r²SCAN run on CsCl-type MgY finished: elastic modulus C44 = 45.59 GPa, VRH Poisson's ratio = 0.243, polycrystalline longitudinal elastic wave velocity v_l = 4.878 km/s, transverse wave speed c_T in a polycrystalline solid = 2.841 km/s, elastic-constant Debye temperature T_D = 310.1 K; vs experiment: C44 39 GPa
SevenNet-0 (machine-learned potential) run on Ga7P5As2 (space group R3m, No. 160) finished: elastic modulus C44 = 26.54 GPa, VRH Poisson's ratio = 0.317, Vickers hardness H_V from an empirical formula = 4.360 GPa, polycrystalline longitudinal elastic wave velocity v_l = 4.970 km/s, transverse wave speed c_T in a polycrystalline solid = 2.575 km/s, elastic-constant Debye temperature T_D = 308.2 K
GGA-PBEsol run on AuAg2Sn (space group P-6m2, No. 187) finished: elastic modulus C44 = 7.45 GPa, direction-averaged ω_p = 8.351 eV, intraband plasma frequency ω_p (E ∥ ab) = 8.807 eV, unscreened plasma frequency along c = 7.357 eV, ⟨ρλ⟩ (orientational average) = 9.186 10⁻¹⁶ Ω m², product of resistivity and electron mean free path in the ab plane = 8.175 10⁻¹⁶ Ω m²
PET-OMat-S (machine-learned potential) run on AgIr3Ni2 (space group P3m1, No. 156) finished: elastic modulus C44 = 53.47 GPa, VRH Poisson's ratio = 0.330, polycrystalline longitudinal elastic wave velocity v_l = 4.627 km/s, transverse wave speed c_T in a polycrystalline solid = 2.333 km/s, elastic-constant Debye temperature T_D = 323.3 K
PET-OMAD-S+D3(BJ) (machine-learned potential) run on In2TeSe (space group R3m, No. 160) finished: elastic modulus C44 = 13.18 GPa, VRH Poisson's ratio = 0.300
PET-OMAD-S (machine-learned potential) run on In3PAs2 (space group P3m1, No. 156) finished: elastic modulus C44 = 22.91 GPa, VRH Poisson's ratio = 0.294, Vickers hardness H_V from an empirical formula = 4.041 GPa, polycrystalline longitudinal elastic wave velocity v_l = 4.145 km/s, transverse wave speed c_T in a polycrystalline solid = 2.241 km/s, elastic-constant Debye temperature T_D = 247.3 K
MACE-MPA-0 (machine-learned potential) run on Mn2GaAlSn2 (space group P4mm) finished: elastic modulus C44 = 41.05 GPa, VRH Poisson's ratio = 0.253, polycrystalline longitudinal elastic wave velocity v_l = 4.142 km/s, transverse wave speed c_T in a polycrystalline solid = 2.382 km/s, elastic-constant Debye temperature T_D = 301.5 K
SevenNet-0 (machine-learned potential) run on TaNb2Ru3 (space group P4/mmm, No. 123) finished: elastic modulus C44 = 30.82 GPa, VRH Poisson's ratio = 0.466
PET-OMat-S (machine-learned potential) run on Cu6S5Te (space group P3m1, No. 156) finished: elastic modulus C44 = 12.79 GPa
SevenNet-l3i5 (machine-learned potential) run on CsBa2PCl2 (space group P-6m2, No. 187) finished: elastic modulus C44 = 8.18 GPa, VRH Poisson's ratio = 0.308, polycrystalline longitudinal elastic wave velocity v_l = 3.049 km/s, transverse wave speed c_T in a polycrystalline solid = 1.606 km/s, elastic-constant Debye temperature T_D = 157.7 K
PET-MAD-S 1.6+D3(BJ) (machine-learned potential) run on GeSSe (space group P3m1, No. 156) finished: elastic modulus C44 = 8.66 GPa
EAM (force field) run on Fe3CoPtNi (space group P4mm, No. 99) (remark: doubtful: it relaxed to a cell whose proportions differ from the given one's by over 8%) finished: elastic modulus C44 = 120.6 GPa
SevenNet-0 (machine-learned potential) run on Cd2HgZnS4 (space group P3m1, No. 156) finished: elastic modulus C44 = 13.77 GPa, VRH Poisson's ratio = 0.365, polycrystalline longitudinal elastic wave velocity v_l = 3.812 km/s, transverse wave speed c_T in a polycrystalline solid = 1.758 km/s, elastic-constant Debye temperature T_D = 201.9 K
PET-MAD-S 1.6 (machine-learned potential) run on In5PAs2Sb2 (space group R3m, No. 160) finished: elastic modulus C44 = 21.05 GPa, VRH Poisson's ratio = 0.303, Vickers hardness H_V from an empirical formula = 3.515 GPa, polycrystalline longitudinal elastic wave velocity v_l = 3.881 km/s, transverse wave speed c_T in a polycrystalline solid = 2.064 km/s, elastic-constant Debye temperature T_D = 220.1 K
GGA-PBEsol run on L12 TaCo3 (space group Pm-3m) finished: elastic modulus C44 = 191.9 GPa, VRH Poisson's ratio = 0.266, polycrystalline longitudinal elastic wave velocity v_l = 6.084 km/s, transverse wave speed c_T in a polycrystalline solid = 3.433 km/s, elastic-constant Debye temperature T_D = 502.8 K
MACE-MPA-0 (machine-learned potential) run on CdZnSn2Sb4 (space group I-4, No. 82) finished: elastic modulus C44 = 17.91 GPa, VRH Poisson's ratio = 0.359, polycrystalline longitudinal elastic wave velocity v_l = 3.274 km/s, transverse wave speed c_T in a polycrystalline solid = 1.535 km/s, elastic-constant Debye temperature T_D = 158.7 K